DFT results

* BiTe$_2$Tl (R$\bar{3}$m, no. 166): r2SCAN+rVV10 electron mass (in the ab plane) 0.13 m_e, electron mass (along c) 0.26 m_e
* Ag$_5$Ba$_2$LaO$_6$ (C2/m, no. 12): r2SCAN electron mass (at 6° from the normal to the bc plane) 0.55 m_e, electron mass (along b) 0.84 m_e, electron mass (at 6° from c) 2.6 m_e
* In$_2$MgS$_4$ (R$\bar{3}$m, no. 166): r2SCAN+rVV10 electron mass (in the ab plane) 0.20 m_e, electron mass (along c) 0.24 m_e
* C15H10ClNO2 (P-1): r2SCAN+rVV10 electron mass (at 13° from [1−10]) 3.1 m_e, electron mass (at 15° from [110]) 7.8 m_e